First-principles data

Compound; Space group; Method; Result
Ti3Fe4P4; Immm; DFT-r2SCAN; "plasma frequency 1.73 eV; rms Fermi velocity 1.55 ×10⁵ m/s; resistivity times mean free path 27.5 ×10⁻¹⁶ Ω m²; lowest plasma frequency 1.37 eV; highest plasma frequency 2.13 eV; resistivity times mean free path along best axis 19.9 ×10⁻¹⁶ Ω m²"
Y5Se6; C2/m; r2SCAN+rVV10; "plasma frequency 4.13 eV; rms Fermi velocity 6.61 ×10⁵ m/s; resistivity times mean free path 19.8 ×10⁻¹⁶ Ω m²; lowest plasma frequency 3.74 eV; highest plasma frequency 4.60 eV; resistivity times mean free path along best axis 16.3 ×10⁻¹⁶ Ω m²"
Sc2BiSb; P63/mmc; r2SCAN+rVV10; "plasma frequency 2.41 eV; rms Fermi velocity 5.70 ×10⁵ m/s; resistivity times mean free path 50.6 ×10⁻¹⁶ Ω m²; lowest plasma frequency 2.18 eV; highest plasma frequency 2.52 eV; resistivity times mean free path along best axis 45.9 ×10⁻¹⁶ Ω m²"
Ru2Ir3Zn; P4/mmm; DFT-r2SCAN; "plasma frequency 6.78 eV; rms Fermi velocity 6.20 ×10⁵ m/s; resistivity times mean free path 7.09 ×10⁻¹⁶ Ω m²; lowest plasma frequency 5.15 eV; highest plasma frequency 7.47 eV; resistivity times mean free path along best axis 5.85 ×10⁻¹⁶ Ω m²"
WNiP; P-62m; DFT-r2SCAN; "plasma frequency 2.90 eV; rms Fermi velocity 2.12 ×10⁵ m/s; resistivity times mean free path 15.7 ×10⁻¹⁶ Ω m²; lowest plasma frequency 2.87 eV; highest plasma frequency 2.97 eV; resistivity times mean free path along best axis 15.5 ×10⁻¹⁶ Ω m²"
Ag2BiSnSe4; R3m; DFT-r2SCAN; "plasma frequency 2.69 eV; rms Fermi velocity 3.89 ×10⁵ m/s; resistivity times mean free path 28.3 ×10⁻¹⁶ Ω m²; lowest plasma frequency 2.43 eV; highest plasma frequency 2.82 eV; resistivity times mean free path along best axis 26.9 ×10⁻¹⁶ Ω m²"
Bi3Te2Se2; C2/m; r2SCAN+rVV10; "plasma frequency 3.84 eV; rms Fermi velocity 7.00 ×10⁵ m/s; resistivity times mean free path 25.8 ×10⁻¹⁶ Ω m²; lowest plasma frequency 2.36 eV; highest plasma frequency 5.13 eV; resistivity times mean free path along best axis 16.3 ×10⁻¹⁶ Ω m²"
Ba2CrH6; Fm-3m; DFT-r2SCAN; "plasma frequency 2.32 eV; rms Fermi velocity 3.15 ×10⁵ m/s; resistivity times mean free path 30.6 ×10⁻¹⁶ Ω m²; spin polarisation of current -1 %"
La2MnPt3Si4; P-4m2; DFT-r2SCAN; "plasma frequency 3.04 eV; rms Fermi velocity 4.01 ×10⁵ m/s; resistivity times mean free path 23.6 ×10⁻¹⁶ Ω m²; lowest plasma frequency 1.96 eV; highest plasma frequency 3.46 eV; resistivity times mean free path along best axis 18.7 ×10⁻¹⁶ Ω m²"
Ti4CoNi; P4/mcc; DFT-r2SCAN; "plasma frequency 1.54 eV; rms Fermi velocity 1.10 ×10⁵ m/s; resistivity times mean free path 26.2 ×10⁻¹⁶ Ω m²; lowest plasma frequency 1.53 eV; highest plasma frequency 1.56 eV; resistivity times mean free path along best axis 25.9 ×10⁻¹⁶ Ω m²"
Mg2Rh4Zn2B; I4/mmm; DFT-r2SCAN; "plasma frequency 4.29 eV; rms Fermi velocity 5.89 ×10⁵ m/s; resistivity times mean free path 16.5 ×10⁻¹⁶ Ω m²; lowest plasma frequency 4.24 eV; highest plasma frequency 4.41 eV; resistivity times mean free path along best axis 14.9 ×10⁻¹⁶ Ω m²"
La5Ni2Bi; I4/mcm; DFT-r2SCAN; "plasma frequency 2.09 eV; rms Fermi velocity 2.40 ×10⁵ m/s; resistivity times mean free path 29.3 ×10⁻¹⁶ Ω m²; lowest plasma frequency 1.90 eV; highest plasma frequency 2.18 eV; resistivity times mean free path along best axis 27.1 ×10⁻¹⁶ Ω m²"
PtCuAu6; P4/mmm; DFT-r2SCAN; "plasma frequency 6.64 eV; rms Fermi velocity 9.54 ×10⁵ m/s; resistivity times mean free path 11.6 ×10⁻¹⁶ Ω m²; lowest plasma frequency 6.46 eV; highest plasma frequency 6.73 eV; resistivity times mean free path along best axis 11.2 ×10⁻¹⁶ Ω m²"
Ba4AmO5; I4; DFT-r2SCAN; "plasma frequency 0.49 eV; rms Fermi velocity 1.20 ×10⁵ m/s; resistivity times mean free path 351 ×10⁻¹⁶ Ω m²; lowest plasma frequency 0.32 eV; highest plasma frequency 0.56 eV; resistivity times mean free path along best axis 277 ×10⁻¹⁶ Ω m²"
Hf2Ta4Al3C3; C2/c; DFT-r2SCAN; "plasma frequency 3.25 eV; rms Fermi velocity 4.52 ×10⁵ m/s; resistivity times mean free path 22.4 ×10⁻¹⁶ Ω m²; lowest plasma frequency 2.21 eV; highest plasma frequency 3.76 eV; resistivity times mean free path along best axis 17.8 ×10⁻¹⁶ Ω m²"
NiPd2Zn3; P-3m1; DFT-r2SCAN; "plasma frequency 6.24 eV; rms Fermi velocity 6.42 ×10⁵ m/s; resistivity times mean free path 8.96 ×10⁻¹⁶ Ω m²; lowest plasma frequency 6.23 eV; highest plasma frequency 6.25 eV; resistivity times mean free path along best axis 8.71 ×10⁻¹⁶ Ω m²"